First-principles data

1. cubic RhCo₃N (No. 221), neutral Va_{N}, supercell of 40 atoms: GGA-PBEsol (remark: doubtful) net spin moment of the cell 46.7 μB
2. wurtzite zinc monoselenide, Pd_{Zn}, 1 out of 18: r²SCAN net spin moment of the cell 2 μB, largest spin moment on one atom 0.840 μB
3. Sr4RuGaO8 (Cmmm), neutral Sr vacancy (site 1 of 2), 28-atom cell: r²SCAN (remark: not the ground state) net spin moment of the cell 4 μB, largest spin moment on one atom 1.244 μB
4. ScSiSe3, Tl substituting for Si in a sheet, 1 in 8: r²SCAN+D3(BJ) net spin moment of the cell 1 μB, largest spin moment on one atom 0.158 μB
5. 3R-gallium monoselenide, substitutional vanadium on the gallium site (site 2 of 2), doped with 25% vanadium: LDA+U (remark: doubtful: the moment doesn't fit the electron count, so bands are partly filled on this k-mesh) net spin moment of the cell 2.49 μB, largest spin moment on one atom 2.429 μB
6. tetragonal Rb₂NaMnF₆ (No. 139), Zn_{Mn}, 1 out of 4: r²SCAN+rVV10 net spin moment of the cell 11 μB, largest spin moment on one atom 3.298 μB
7. tetragonal Zr₂Ti₂CrN₅ (No. 107), neutral Va_{Zr} (site 2 of 2), supercell of 50 atoms: r²SCAN (remark: not the ground state; doubtful) net spin moment of the cell 14.83 μB
8. cubic Mn₂CoAl (No. 216), Ge_{Co}, 1 out of 8: MS0 (remark: doubtful: the moment doesn't fit the electron count, so bands are partly filled on this k-mesh) net spin moment of the cell 68.47 μB, largest spin moment on one atom 3.759 μB